With mBJ, we obtain for lithium indium oxide (LiInO2) (P41212) a directional harmonic mean hole mass ⟨1/mh*⟩⁻¹ of 1.797 m_0.

Calculations on In2AlN3 (P3m1) with PBEsol+D3 yield a directional harmonic mean hole mass ⟨1/mh*⟩⁻¹ of 0.244 m_0.

With DFT (PBE), we obtain for ordered Hf0.5Zr0.5O2 (Pc) (pressurized to 7.5 GPa) (remark: doubtful) a directional harmonic mean hole mass ⟨1/mh*⟩⁻¹ of 3.082 m_0.

With DFT-LDA, we obtain for PbSbAsO6 (P-31c) (-2.4% biaxial strain in the (0001) plane) a directional harmonic mean hole mass ⟨1/mh*⟩⁻¹ of 0.587 m_0, a ΔE vs. the undeformed cell of 14.79 meV/atom and an average of the two in-plane principal stresses (tension taken as positive) of -7.538 GPa.

With DFT-LDA, we obtain for ordered AlAs0.5Sb0.5 (P-4m2) a directional harmonic mean hole mass ⟨1/mh*⟩⁻¹ of 0.192 m_0, a G_VRH of 34.95 GPa, a VRH Young's modulus of 88.91 GPa, an elastic tensor component C11 of 118.6 GPa and an elastic tensor component C12 of 27.47 GPa.

Calculations on InAl3O6 (R3) (+1.5% biaxial strain in the (10-10) plane, other dimensions held) with DFT (PBEsol) (remark: doubtful) yield a directional harmonic mean hole mass ⟨1/mh*⟩⁻¹ of 2.173 m_0.

Calculations on CuK2Sb (Cmcm) ((001) in-plane biaxial strain of -2%) with r2SCAN meta-GGA yield a directional harmonic mean hole mass ⟨1/mh*⟩⁻¹ of 1.339 m_0, a ΔE vs. the undeformed cell of 3.290 meV/atom and an average of the two in-plane principal stresses (tension taken as positive) of -0.766 GPa.

With DFT (PBEsol), we obtain for anatase HfO2 (I41/amd) (+0.5% biaxial strain in the (001) plane) (remark: doubtful) a directional harmonic mean hole mass ⟨1/mh*⟩⁻¹ of 1.036 m_0.

With revPBE, we obtain for Lu2YLaO6 (Pm) (-1% axial strain in the [100] direction) a directional harmonic mean hole mass ⟨1/mh*⟩⁻¹ of 1.127 m_0.

Calculations on NbAlPb2O6 (Amm2) with r2SCAN meta-GGA yield a directional harmonic mean hole mass ⟨1/mh*⟩⁻¹ of 0.492 m_0.

Calculations on Cs2YAgCl6 (Fm-3m) (+2% biaxial strain in the (001) plane, other dimensions held) with DFT (PBEsol) yield a directional harmonic mean hole mass ⟨1/mh*⟩⁻¹ of 0.861 m_0, a ΔE vs. the undeformed cell of 3.933 meV/atom and an average of the two in-plane principal stresses (tension taken as positive) of 1.109 GPa.

Calculations on Mg2Mn4S5Se (P3m1) with DFT (PBE) yield a directional harmonic mean hole mass ⟨1/mh*⟩⁻¹ of 0.556 m_0 and a maximum site-projected spin moment of 4.385 μB.

Calculations on Cd2ZnMg3S3Se3 (Cm) (+1.5% axial strain in the [010] direction) with GLLB-SC yield a directional harmonic mean hole mass ⟨1/mh*⟩⁻¹ of 0.514 m_0.

With DFT (PBE), we obtain for TiSiO4 (P321) a directional harmonic mean hole mass ⟨1/mh*⟩⁻¹ of 1.620 m_0.

Calculations on AgNaO (I4/mmm) with DFT-LDA yield a directional harmonic mean hole mass ⟨1/mh*⟩⁻¹ of 2.422 m_0.

With PBE+D3(BJ), we obtain for AuAgBr2 (P3m1) (cell parameters taken from AgAuI2) (remark: doubtful) a directional harmonic mean hole mass ⟨1/mh*⟩⁻¹ of 4.956 m_0.

Calculations on a sheet of PtSe2 (on the lattice of HfSe2) with DFT (PBE) yield a directional harmonic mean hole mass ⟨1/mh*⟩⁻¹ of 0.815 m_0.

With optB86b-vdW, we obtain for Mg5S2Se3 (I-4m2) (remark: doubtful) a directional harmonic mean hole mass ⟨1/mh*⟩⁻¹ of 0.609 m_0.

With DFT-LDA, we obtain for silver thiophosphate (Ag3PS4) (Pmn21) (+3.6% biaxial (001) strain at constant perpendicular cell length) a directional harmonic mean hole mass ⟨1/mh*⟩⁻¹ of 0.864 m_0.

With DFT (PBE), we obtain for ordered Mg0.2Zn0.8S0.8Se0.2 (R3m) (+1.5% axial strain in the [0001] direction) a directional harmonic mean hole mass ⟨1/mh*⟩⁻¹ of 0.590 m_0, a ΔE vs. the undeformed cell of 1.498 meV/atom and a longitudinal stress in uniaxial tension (+) or compression (−) of 1.566 GPa.

With DFT-LDA, we obtain for GaAl2As3 (I-4m2) a directional harmonic mean hole mass ⟨1/mh*⟩⁻¹ of 0.183 m_0.

With DFT-LDA, we obtain for AgGaSeS (I212121) (-2% biaxial strain in the (001) plane) a directional harmonic mean hole mass ⟨1/mh*⟩⁻¹ of 0.225 m_0, a ΔE vs. the undeformed cell of 3.906 meV/atom and an average of the two in-plane principal stresses (tension taken as positive) of -1.433 GPa.

With DFT (PBEsol), we obtain for CdB2HfO6 (R-3) a directional harmonic mean hole mass ⟨1/mh*⟩⁻¹ of 1.128 m_0.

With revPBE+D3, we obtain for wurtzite AlN (P63mc) (-1.5% uniaxial strain along [11-20]) a directional harmonic mean hole mass ⟨1/mh*⟩⁻¹ of 0.730 m_0.